First-principles data

[rev-vdW-DF2//r2SCAN+rVV10] bare tungsten(110), reaction [C4H9S]* + Hf(NEtMe)4 → NEtMe* + [C4H9S]Hf(NEtMe)3 (Hf(NEtMe)4 = tetrakis(ethylmethylamido)hafnium) at a full inhibitor layer of butanethiol (bound by BuSH → C4H9S* + ½ H2; 6.1 per nm²), less one molecule per cell,, 1.48 nm² surface unit cell (remark: not checked against measurements; from a constrained structure, not a true saddle; the reference layer relaxed to a lower form): transition-state energy referenced to the reactants at infinite separation = 7.60 eV, E_TS − E_IS, with the adsorbed state as initial state (IS) = 8.22 eV
[rev-vdW-DF2//r2SCAN+rVV10] amorphous HfO2 surface bearing 6.7 OH groups per nm², reaction O-H* + HfCl4 → O-HfCl3* + HCl at a full inhibitor layer of benzoic acid (bound by PhCOOH + OH* → C7H5O2* + H2O; 5.0 per nm²), less one molecule per cell,, 1.19 nm² surface unit cell (remark: not checked against measurements; a higher saddle may lie on the way; a surface atom is drawn up, over an unknown barrier; an unconfirmed saddle; one patch of a glass that a learned potential made; the inhibitors move aside, over an unknown barrier): transition-state energy referenced to the reactants at infinite separation = 0.51 eV, E_TS − E_IS, with the adsorbed state as initial state (IS) = 0.91 eV, inhibitor-induced shift in transition-state energy (inhibited minus uninhibited surface, each at its best site) = 1.82 eV